First-principles data

BaGaGe2As3 (space group Pnma), temperature: 300, mass of: Ba, mass: 85.5; Boltzmann equation in r2SCAN+rVV10, with Ba's mass set to 85.5; Tr(κph)/3 at room temperature from the phonon Boltzmann equation at the r2SCAN level, with one atomic species assigned a different mass 3.13 W/(m K); lattice thermal conductivity along the most conductive direction at room temperature (BTE, r2SCAN, atomic mass of one element changed) 6.02 W/(m K); smallest principal component of the lattice thermal conductivity tensor at room temperature from the Boltzmann transport equation with r²SCAN and a modified mass for one element 1.12 W/(m K); lattice thermal conductivity anisotropy κ_max/κ_min at room temperature with one element's mass changed (BTE, r2SCAN) 5.37; direction-averaged κL at room temperature without isotope scattering (r2SCAN phonon BTE, modified atomic mass for one element) 3.19 W/(m K); average phonon linewidth-to-frequency ratio at room temperature from the r2SCAN Boltzmann transport equation with the mass of one element modified 0.90 %